First-principles data

Crystal & Symmetry & Case & Method & Remark & Energy relative to the unstrained cell [meV/atom] \\
\hline
ordered Hf$_{0.75}$Ti$_{0.25}$O$_{2}$ & Immm, No. 71 & (001) biaxial strain, ε$_{∥}$ = +2.25%, ε$_{⊥}$ = 0 & PBEsol & doubtful & 21.68 \\